When pyrochlore V<sub>2</sub>Lu<sub>2</sub>O<sub>7</sub> (space group Fd-3m, No. 227) (-2.4% uniaxial strain along [110]) is calculated with PBEsol, the magnetic moment per atom is 0.2 Bohr magnetons per atom. Experimentally, unstrained V2Lu2O7 (pyrochlore, Fd-3m) has a saturation moment per atom of 0.169 μB (4.2 K).
When Fe2InPb (space group Imm2) is calculated with PBEsol, the magnetic moment per atom is 0.9 Bohr magnetons per atom.
When hexagonal GaMnO<sub>3</sub> (space group P6<sub>3</sub>/mmc, No. 194) (on the lattice of NiGaO3) is calculated with r²SCAN, the magnetic moment per atom is 0.8 Bohr magnetons per atom.
When monoclinic FeCaOS (space group P2<sub>1</sub>, No. 4) is calculated with HSE06, the magnetic moment per atom is 0.0 Bohr magnetons per atom.